Computed values

Compound & Space group & Theory & avg. NN distance at the Mo site (10 neighbors) [Å] \\
\hline
TaNbMoSi6 & P2 & r2SCAN meta-GGA & 2.667 \\